The band of the antisymmetric C-H stretch of CH3 bonded to Sn (6 modes per cell) at the reacting site before the step O-SnMe3* + H2O → O-SnMe2(OH)* + CH4 (earlier: SnMe4 binds at O-H and loses Me as CH4) on a-InGaZnO$_4$ surface at a coverage of 6.9 OH/nm² (in-plane cell area of 1.2 nm²) was studied in r2SCAN+rVV10 (remark: such values missed their lab check in r2SCAN+rVV10; one small patch, and a learned potential made the glass), where its harmonic wavenumber of the band's lowest mode equals 3111 cm-1, its harmonic wavenumber of the band's highest mode equals 3150 cm-1, its harmonic wavenumber (as seen by a field normal to the surface) equals 3121 cm-1 and its harmonic wavenumber (as seen by a field parallel to the surface) equals 3135 cm-1.
The band of the antisymmetric C-H stretch of CH3 bonded to N (the lower in wavenumber of 2 such; 7 modes per cell) at the reacting site after the step Mg-O-H* + Hf(NMe2)4 → Mg-O-Hf(NMe2)3* + HNMe2 (earlier: MgCp2 binds at O-H and loses Cp as CpH, then H2O replaces the grafted group's Cp with OH, releasing CpH) on hydroxylated (101) face of α-cristobalite SiO$_2$ with 4.9 OH nm⁻² present as single silanols (in-plane cell area of 1.6 nm²) was studied in r2SCAN+rVV10 (remark: such values missed their lab check in r2SCAN+rVV10; the product may have lower forms), where its harmonic wavenumber of the band's lowest mode equals 2971 cm-1, its harmonic wavenumber of the band's highest mode equals 3007 cm-1, its harmonic wavenumber (as seen by a field normal to the surface) equals 2988 cm-1 and its harmonic wavenumber (as seen by a field parallel to the surface) equals 2983 cm-1.
The band of the rock of CH3 bonded to N (the highest in wavenumber of 3 such; 2 modes per cell) at the reacting site after the step N-H* + HfCp(NMe2)3 → N-Hf(C5H5)(NMe2)2* + HNMe2 on β-Si3N4(0001) with 6.0 NH2 and 6.0 NH per nm² (1.5 nm² cell) was studied in r2SCAN+rVV10 (remark: such values missed their lab check in r2SCAN+rVV10; the product may have lower forms), where its harmonic wavenumber of the band's lowest mode equals 1262 cm-1 and its harmonic wavenumber of the band's highest mode equals 1267 cm-1.
The band of the umbrella of CH3 bonded to Si (3 modes per cell) at the reacting site after the step O-H* + SiMe3(NMe2) → O-SiMe3* + HNMe2 on amorphous HfO2 with 6.7 OH per nm² (1.2 nm² cell) was studied in r2SCAN+rVV10 (remark: such values missed their lab check in r2SCAN+rVV10; one small patch, and a learned potential made the glass; the product may have lower forms), where its harmonic wavenumber of the band's lowest mode equals 1249 cm-1, its harmonic wavenumber of the band's highest mode equals 1269 cm-1, its harmonic wavenumber (as seen by a field normal to the surface) equals 1265 cm-1 and its harmonic wavenumber (as seen by a field parallel to the surface) equals 1256 cm-1.
Within r2SCAN+rVV10, the band of the rock of CH3 bonded to Si (the higher in wavenumber of 2 such; 2 modes per cell) at the reacting site after the step SiMe2(NMe2)2 → SiMe2(NMe2)* + NMe2* on bare α-Al$_2$O$_3$(0001) slab (in-plane cell area of 1.4 nm²) (remark: such values missed their lab check in r2SCAN+rVV10; other bonds also changed, which the equation doesn't show; the product may have lower forms) is found to have a harmonic wavenumber of the band's lowest mode of 860 cm-1, a harmonic wavenumber of the band's highest mode of 874 cm-1, a harmonic wavenumber (as seen by a field normal to the surface) of 860 cm-1 and a harmonic wavenumber (as seen by a field parallel to the surface) of 868 cm-1.
Within r2SCAN+rVV10, the band of the torsion of CH3 bonded to Si (mixed with the skeletal bend at Si bonded to three C and O; 2 modes per cell) at the reacting site after the step O-H* + SiMe3(NMe2) → O-SiMe3* + HNMe2 on (0001)-oriented SiC (4H polytype) with one OH bonded to each uppermost silicon atom (in-plane cell area of 1.0 nm²) (remark: an idealized termination; the product may have lower forms; less sure, as it couples to atoms that were held) is found to have a harmonic wavenumber of the band's lowest mode of 312 cm-1 and a harmonic wavenumber of the band's highest mode of 324 cm-1.
The band of the C-H stretch of CH bonded to two C and Pt (2 modes per cell) at the reacting site after the step Pt(MeCp)Me3 → Pt(MeCp)Me2* + Me* on adsorbate-free Ir(111) (in-plane cell area of 1.0 nm²) was studied in r2SCAN+rVV10 (remark: such values missed their lab check in r2SCAN+rVV10; other bonds also changed, which the equation doesn't show; the product may have lower forms), where its harmonic wavenumber of the band's lowest mode equals 3181 cm-1 and its harmonic wavenumber of the band's highest mode equals 3198 cm-1.
The band of the rock of CH3 bonded to N (the higher in wavenumber of 2 such; 4 modes per cell) at the reacting site after the step Hf(NMe2)4 → Hf(NMe2)3* + NMe2* on bare AlN(10-10) (0.9 nm² cell) was studied in r2SCAN+rVV10 (remark: the product may have lower forms), where its harmonic wavenumber of the band's lowest mode equals 1223 cm-1, its harmonic wavenumber of the band's highest mode equals 1275 cm-1, its harmonic wavenumber (as seen by a field normal to the surface) equals 1268 cm-1 and its harmonic wavenumber (as seen by a field parallel to the surface) equals 1250 cm-1.
Within r2SCAN+rVV10, the band of the bend of CH bonded to two C and Mo (the 3rd highest in wavenumber of 3 such; 2 modes per cell) at the reacting site after the step C5H5* → C5H4* + H* (earlier: Cp is adsorbed alone) on adsorbate-free Mo(110) (in-plane cell area of 1.1 nm²) (remark: such values missed their lab check in r2SCAN+rVV10; the product may have lower forms) is found to have a harmonic wavenumber of the band's lowest mode of 803 cm-1 and a harmonic wavenumber of the band's highest mode of 813 cm-1.